First-principles data

r2SCAN run on Li2EuSiS4 (space group I-42m) finished: average Bader volume of Li = 3.8 Å^3, average Bader volume of Eu = 20.6 Å^3, average Bader volume of Si = 5.5 Å^3, average Bader volume of S = 31.6 Å^3
r2SCAN run on Ba3Ag2In4 (space group C2/m) finished: real part of the relative permittivity at 633 nm = -4.6, imaginary dielectric function ε_2(633 nm) = 15
r²SCAN+U run on Yb2CuOsO6 (space group C2/m) finished: V_zz at the Cu nucleus = -9.67 ×10²¹ V/m², quadrupole asymmetry parameter for copper = 0.13, magnitude of e²qQ/h at the Cu site = 51.4 MHz, highest Cu NQR frequency = 25.8 MHz
r²SCAN+rVV10 run on C34H24F6MnN4O8 (space group P-1) finished: number of electrons in occupied 2p states per N atom = 3.2, centre of gravity of the occupied N 2p states with respect to the top of the valence band = -5.22 eV, number of electrons in occupied 1s states per H atom = 0.6, centre of gravity of the occupied H 1s states with respect to the top of the valence band = -7.50 eV, number of electrons in occupied 3d states per Mn atom = 5.2, centre of gravity of the occupied Mn 3d states with respect to the top of the valence band = -1.90 eV
r²SCAN+U run on RbPuO4 (space group P2_1/c) finished: number of electrons in occupied 4p states per Rb atom = 6.0, centre of gravity of the occupied Rb 4p states with respect to the top of the valence band = -8.54 eV, number of electrons in occupied 6d states per Pu atom = 1.6, centre of gravity of the occupied Pu 6d states with respect to the top of the valence band = -3.17 eV, number of electrons in occupied 5f states per Pu atom = 4.8, centre of gravity of the occupied Pu 5f states with respect to the top of the valence band = -1.65 eV
r2SCAN run on Y4Rh3Ir (space group P4/mmm) finished: incompressibility = 122 GPa
r2SCAN run on BaZn2Sn2O7 (space group I4/mmm) finished: m_e* in the ab plane = 0.26 m₀, m_e* along c = 0.30 m₀
r2SCAN run on Mg2Ag2Zn3 (space group C2/m) finished: incompressibility = 70 GPa
r2SCAN run on ZrPd15Bi4 (space group P4/mmm) finished: atomic volume = 17 Å^3/atom
r2SCAN run on Nb8Co2PdSb4 (space group I-42m) finished: D(E_F) with spin-orbit interaction = 0.73 per eV per atom
r2SCAN run on Hf5Sn4 (space group P6_3/mcm) finished: atomic volume = 22 Å^3/atom
r²SCAN+U+rVV10 run on K3VCl7 (space group Cm) finished: hole effective density of states (Nv) at room temperature = 4.6e+20 cm⁻³, energy offset ΔE to the next same-spin valence band = 0.09 eV, energy distance to the opposite-spin VBM = 0.17 eV